DFT results

1. As1 C5 Nb6 [P-31m]: LDA (VWN) density of electronic states g(E) within roughly 0.4 eV on either side of the Fermi level 0.494 states/eV per atom
2. Ba2MnNiAs2N [P1], spins parallel: HSE06 density of electronic states g(E) within roughly 0.4 eV on either side of the Fermi level 0.133 states/eV per atom, spin polarisation of the electronic states near the Fermi level 98.88 %, largest local magnetic moment (spin contribution) 2.679 μB
3. tantalum platinum silicide TaPtSi [Pnma]: MS-B86bl density of electronic states g(E) within roughly 0.4 eV on either side of the Fermi level 0.507 states/eV per atom
4. intermetallic Ba8Cu3Au3Zn2 [P1]: HSE06 density of electronic states g(E) within roughly 0.4 eV on either side of the Fermi level 0.631 states/eV per atom
5. In4 S1 Se1 [R-3m], under 2 GPa: HSE06 density of electronic states g(E) within roughly 0.4 eV on either side of the Fermi level 0.300 states/eV per atom
6. intermetallic Co4FePtNi12 [P-1], [100] axis strained uniaxially by -2%: HSE12 density of electronic states g(E) within roughly 0.4 eV on either side of the Fermi level 0.178 states/eV per atom, spin polarisation of the electronic states near the Fermi level 6.80 %, largest local magnetic moment (spin contribution) 3.401 μB
7. Nb4Mo2Si3Ge [Immm]: rev-vdW-DF2 density of electronic states g(E) within roughly 0.4 eV on either side of the Fermi level 0.634 states/eV per atom
8. barium iron platinum phosphide BaFePtP2 [F222]: MGGAC density of electronic states g(E) within roughly 0.4 eV on either side of the Fermi level 0.548 states/eV per atom, largest local magnetic moment (spin contribution) 2.650 μB
9. Hf2 N1 O1 Zr6 [I4/mmm]: rMS-RPBEl density of electronic states g(E) within roughly 0.4 eV on either side of the Fermi level 0.798 states/eV per atom
10. intermetallic PdNi5 [C2/m], antiferromagnetic order between adjacent (010) planes: PBEsol density of electronic states g(E) within roughly 0.4 eV on either side of the Fermi level 2.237 states/eV per atom, largest local magnetic moment (spin contribution) 0.328 μB, total energy relative to the FM-initialised calculation 52.65 meV per Ni atom
11. S3 Se1 V1 W1 [P3m1]: HSE06+D3(BJ) density of electronic states g(E) within roughly 0.4 eV on either side of the Fermi level 0.085 states/eV per atom, spin polarisation of the electronic states near the Fermi level -15.26 %, largest local magnetic moment (spin contribution) 1.070 μB
12. Nb6Mo5Ni [Immm]: vdW-DF-cx density of electronic states g(E) within roughly 0.4 eV on either side of the Fermi level 0.742 states/eV per atom
13. titanium niobium carbide TiNbC [P3m1], ordered P3m1 structure with 50% unlike-atom pairs: HISS density of electronic states g(E) within roughly 0.4 eV on either side of the Fermi level 0.608 states/eV per atom
14. Ge1 O6 V2 [C2/m], spin polarization neglected: WC density of electronic states g(E) within roughly 0.4 eV on either side of the Fermi level 0.730 states/eV per atom
15. Hf1 Ni3 Pd1 Sb4 Ti2 [Pm]: PBEsol density of electronic states g(E) within roughly 0.4 eV on either side of the Fermi level 0.476 states/eV per atom, G_VRH 45.05 GPa, modulus of elasticity (Hill average) 119.1 GPa, Voigt-Reuss-Hill Poisson ratio ν_VRH 0.322, aggregate compressional wave velocity V_P 4.438 km s⁻¹, speed of sound (shear waves, polycrystal) 2.272 km s⁻¹
16. intermetallic W3VMn8 [P3m1], -1.2% (0001) biaxial strain: TASK density of electronic states g(E) within roughly 0.4 eV on either side of the Fermi level 1.231 states/eV per atom
17. intermetallic Fe5Pt6Co [Cmmm]: WC density of electronic states g(E) within roughly 0.4 eV on either side of the Fermi level 0.822 states/eV per atom, spin polarisation of the electronic states near the Fermi level -44.48 %, largest local magnetic moment (spin contribution) 3.054 μB
18. Cu3 S4 Sb1 [Amm2], Imm2 ordering: PBEsol (remark: doubtful: a label or description may not fit the structure that was computed) density of electronic states g(E) within roughly 0.4 eV on either side of the Fermi level 0.503 states/eV per atom, energy relative to the P-43m ordering 38.46 meV/atom
19. C6 Si3 Ti2 V1 [P3m1], under 4 GPa: rSCAN density of electronic states g(E) within roughly 0.4 eV on either side of the Fermi level 0.274 states/eV per atom
20. C1 P2 S3 Y6 [C2/m], sheared by +4.5% between the [100] and [010] axes: OFR2 density of electronic states g(E) within roughly 0.4 eV on either side of the Fermi level 0.262 states/eV per atom
21. Ge1 Ni3 Pd3 Si5 [P4mm]: r²SCAN+rVV10 density of electronic states g(E) within roughly 0.4 eV on either side of the Fermi level 0.276 states/eV per atom
22. Ba3 Cu6 Ge2 Si1 [C2/m], ordered C2/m structure with 56% unlike-atom pairs: HSEsol density of electronic states g(E) within roughly 0.4 eV on either side of the Fermi level 0.328 states/eV per atom
23. intermetallic FeCo2Ni9 [P4/mmm], under 4 GPa: optPBE-vdW density of electronic states g(E) within roughly 0.4 eV on either side of the Fermi level 1.283 states/eV per atom, spin polarisation of the electronic states near the Fermi level -70.58 %, largest local magnetic moment (spin contribution) 2.785 μB
24. tantalum gallium oxide TaGa2O4 [Imma]: r2SCAN density of electronic states g(E) within roughly 0.4 eV on either side of the Fermi level 0.178 states/eV per atom
25. S3 Sb4 [R-3m], -0.5% (0001) biaxial strain: r²SCAN+D3(BJ) density of electronic states g(E) within roughly 0.4 eV on either side of the Fermi level 0.095 states/eV per atom, ΔE vs. the undeformed cell 0.349 meV/atom, mean in-plane stress σ_∥ (positive = tensile) -0.465 GPa
26. intermetallic Nb4CoPt3Al4 [Pm], [010] axis strained uniaxially by -1.6%: r2SCAN density of electronic states g(E) within roughly 0.4 eV on either side of the Fermi level 0.547 states/eV per atom, ΔE vs. the undeformed cell 1.067 meV/atom, uniaxial stress (+ tensile, − compressive) -1.373 GPa
27. intermetallic Co9AgCu2 [P-1], -0.5% (001) biaxial strain: HSE06 density of electronic states g(E) within roughly 0.4 eV on either side of the Fermi level 0.299 states/eV per atom, spin polarisation of the electronic states near the Fermi level -28.76 %, largest local magnetic moment (spin contribution) 2.216 μB, ΔE vs. the undeformed cell 0.373 meV/atom, mean in-plane stress σ_∥ (positive = tensile) -0.923 GPa
28. intermetallic HfTiTl4Al6 [Fmm2]: r2SCAN density of electronic states g(E) within roughly 0.4 eV on either side of the Fermi level 0.434 states/eV per atom
29. In4 S5 Sc2 Te3 [Pm], sheared by +2.25% between the [100] and [010] axes: OFR2 density of electronic states g(E) within roughly 0.4 eV on either side of the Fermi level 0.322 states/eV per atom
30. TaNb6WC4 [P3m1], at 4 GPa: MS0 density of electronic states g(E) within roughly 0.4 eV on either side of the Fermi level 0.386 states/eV per atom
31. SrCuTeO6 [P-31c]: MGGAC density of electronic states g(E) within roughly 0.4 eV on either side of the Fermi level 0.490 states/eV per atom
32. Mn3Se4 [P63/m]: PBEsol density of electronic states g(E) within roughly 0.4 eV on either side of the Fermi level 0.715 states/eV per atom, spin polarisation of the electronic states near the Fermi level -10.49 %, largest local magnetic moment (spin contribution) 2.795 μB